First-principles data

* BiInS3 (R-3): PBEsol static dielectric constant κ 30.5